Simulation summary

La$_3$AgO$_6$ [#10], Mg$_\text{La}$, 2n site at (0.39, 0.5, 0.23) / HSE06 hybrid DFT / charge-state transition level (+2/+1) referenced to the VBM 0.93 eV / charge-state transition level (+2/+1) under the CBM 1.53 eV / charge-state transition level (+1/-1) referenced to the VBM 1.20 eV / charge-state transition level (+1/-1) under the CBM 1.27 eV
(10-11) MnPd$_5$ surface [#189], top layer Pd, then Pd, Pd, Pd and Pd / r2SCAN meta-GGA / work function φ 4.79 eV
Cu$_2$Ga$_2$SeS$_3$ [#5], Si$_\text{Ga}$ / HSE06 hybrid DFT / charge-state transition level (+1/0) referenced to the VBM 1.91 eV / charge-state transition level (+1/0) under the CBM 0.02 eV
(0001) MnNi$_3$Al$_2$ surface [#164], top layer Al, then Ni and, on the other side, top layer Ni, then Al / r2SCAN meta-GGA / mean surface energy γ 2.18 J m-2 / directionally averaged mean tensile surface stress f 1.1 N/m